DFT results

| Crystal | Symmetry | Case | Method | Surface energy [J/m2] |
|---|---|---|---|---|
| KYTe$_2$(10$\bar{1}$0) | R$\bar{3}$m | t$_{film}$ = 10.2 Å | r2SCAN meta-GGA | 0.93 |